SnSb₂Te₄/PtSTe bilayer
functional: HSE06 with r²SCAN's spin-orbit shift
calculated lower sheet's gap: 1.230 eV
calculated upper sheet's gap: 0.585 eV

Imm2 Cu2GeTe3(121) on P42/mnm SnO2(101)
functional: r²SCAN+rVV10
remark: this method failed a lab check: work of separation
work of separation: 0.96 J/m²